DFT results

formula & symmetry & system & expt. & theory & result \\
\hline
Fe2O3 & No. 167 & - & Fe2O3 (hematite, R-3c): density 5.26 g/cm³ (from specific gravity) & PBEsol & lattice constant a 4.691 Å; lattice constant c 13.18 Å; density 6.333 g/cm³; mean distance to the nearest neighbour 1.865 Å \\
BaLi2 & No. 191 & - & - & PBE+D3 & formation energy 0.0 eV per atom \\
AlNbN2Br2 & No. 6 & -0.5% (100) biaxial strain & - & PBE+D3(BJ) & volume 17 Å³ per atom \\
ordered PtGe0.25Si0.75 & No. 6 & - & - & PBE & shortest distance from Pt to its first shell of neighbours 2.418 Å; longest distance from Pt to its first shell of neighbours 3.034 Å \\